Computed values

Within HSEsol, the (10-10) surface of Sc3Pt2Ag3 (space group P-62m) (film 12.5 angstroms in thickness) is found to have a calculated energy band gap of 0.0 eV.
Bi3GaS3Se3 (space group Pm) was studied in hybrid DFT (HSE06), where its calculated energy band gap equals 1.3 eV.
The (001) surface of Bi2SSe2 (space group Pnma) (film 17.3 angstroms in thickness) was studied in DFT (PBEsol), where its calculated energy band gap equals 0.9 eV.
Within DFT (r2SCAN), RhPd3Au5 (space group Imm2) is found to have a calculated energy band gap of 0.0 eV.
Within HSE03+SOC, the (100) surface of Pd2AuGa2 (space group P4/mbm) (film 3.6 angstroms in thickness) is found to have a calculated energy band gap of 0.0 eV.
Rb2Cu2Mn2TeS3 (space group C2) was studied in PBEsol+DMFT (remark: not the ground state), where its calculated energy band gap equals 1.8 eV.
Cs2AlH3F2 (space group Amm2) was studied in M05-2X, where its calculated energy band gap equals 6.0 eV.
The (010) surface of K5AuCl4 (space group C2/m) (film 8.9 angstroms in thickness) was studied in hybrid DFT (HSE06), where its calculated energy band gap equals 3.8 eV.
The (001) surface of CrBr2 (space group P42/mnm) (7.5 Å film) was studied in hybrid DFT (HSE06), where its calculated energy band gap equals 1.9 eV.
Within hybrid DFT (HSE06), the (010) surface of Y6PSe3S2 (space group C2/m) (film 5.9 angstroms in thickness) is found to have a calculated energy band gap of 0.0 eV.
Ba2CN2I2 (space group C2/m) was studied in HISS, where its calculated energy band gap equals 5.1 eV.
Within HSE12s, the (110) surface of Hf2Pt3Pd (space group P4mm) (film 7.2 angstroms in thickness) is found to have a calculated energy band gap of 0.0 eV.
Sr2GaSbP (space group P2_1/m) was studied in HSE12, where its calculated energy band gap equals 0.0 eV.
Within hybrid DFT (HSE06), the (100) surface of RbHS (space group Cmcm) (9.8 Å film) is found to have a calculated energy band gap of 4.0 eV.
Within hybrid DFT (HSE06), a (100) film of SrIrNiSb2 (around 11 Å in thickness, indices relative to the ordered structure's axes, outermost Ir exchanged for Ru) is found to have a calculated energy band gap of 0.0 eV.
Within r2SCAN+SOC, the (11-20) surface of ScInSe2 (space group R3m) (film 9.6 angstroms in thickness) is found to have a calculated energy band gap of 1.1 eV.